First-principles data

Q: What does HSE06 give for TlMnP3O9 (space group Pnma, no. 62)?
A: The theoretical Eg^dir is 5.25 eV and the theoretical band gap with SOC is 4.97 eV.

Task: estimate the r2SCAN result for Cs3LaAc2O6 (space group C2/m).
Answer: theoretical Eg^dir 2.89 eV and theoretical band gap with SOC 2.72 eV